Calculated properties

Task: estimate the HSE06 result for F on O's site next to F on O's site in alpha-Al2O3 (space group R-3c) (charge +1, spin 1/2, about C2 symmetry, nucleus: O with 4 Al at 1.80 to 1.99 Å, 1.8 Å from the atom with the most spin, mean of 2 alike, the lower in isotropic coupling's size of 2 such) (remark: this charge is never the stable one).
Answer: net p spin on the atom (in its PAW sphere) 0.003 electrons